According to rev-vdW-DF2, the band of the O-H stretch of weakly hydrogen-bonded OH bonded to Si (one mode per cell) at the reacting site after the step O-HfCl3* + MeNH2 → O-HfCl2(NHMe)* + HCl (earlier: HfCl4 binds at O-H and loses Cl as HCl) on α-cristobalite SiO2(101) with 4.9 single silanols per nm² (1.6 nm² cell) (remark: the product may have lower forms) has an average length of the stretching bonds of 0.973 Å. At the GGA-PBEsol level, the band of the Si-N stretch of NH2 bonded to Si (mixed with the motion of the slab's own bonds; 4 modes per cell) at the reacting site before the step N-H* + SiMe3(NMe2) → N-SiMe2(NMe2)* + CH4 on β-Si₃N₄(0001) functionalized with NH₂ at 6.0/nm² and NH at 6.0/nm² (A_cell = 1.5 nm²) shows an average length of the stretching bonds of 1.732 Å.